cadmium germanium nitride (No. 160) ((0001) plane strained biaxially by +1%) was studied in PBE, where its mean density of states in a window of roughly ±0.2 eV centred on EF equals 0.138 states/eV per atom, its energy relative to the unstrained structure equals 1.594 meV atom⁻¹ and its mean in-plane normal stress in the tension-positive convention equals 1.883 GPa.